{"formula": "PbAt₂", "sg": "#166", "case": "isolated sheet, 3 ML", "xc": "rVV10", "cleavage energy [J/m²]": 0.30}
{"formula": "Co₃Si", "sg": "#63", "xc": "BLYP", "density of states within about 0.2 eV of the Fermi level [states/eV per atom]": 0.701, "spin polarisation near the Fermi level [%]": -34.62, "largest spin moment on one atom [μB]": 1.564}
{"formula": "MgPb2SSe2", "sg": "P3m1", "case": "(11-20) surface, 10.2 Å film", "xc": "r2SCAN", "electron affinity [eV]": 3.37}
{"formula": "HfSnS2Se2", "sg": "P3m1", "case": "Sb substituting for Sn (next to 6 Se), 1 in 8", "xc": "rev-vdW-DF2", "remark": "doubtful: the moment doesn't fit the electron count, so bands are partly filled on this k-mesh", "net spin moment of the cell [μB]": 0.678, "largest spin moment on one atom [μB]": 0.086}
{"formula": "Ta4Nb3", "sg": "P6/mmm", "xc": "rev-vdW-DF2", "remark": "doubtful: it includes the strain energy of another functional's geometry", "formation energy [eV per atom]": 0.17}
{"formula": "Hf4Ag3PdCu4", "sg": "I4mm", "xc": "optB86b-vdW", "calculated band gap [eV]": 0.00}
{"formula": "Ge₃Si₂C (112̄0) surface", "sg": "#156", "case": "film thickness 7.3 Å", "xc": "r2SCAN", "electron affinity [eV]": 4.72}
{"formula": "LiMnF₄", "sg": "#14", "xc": "WC", "largest spin moment on one atom [μB]": 3.608}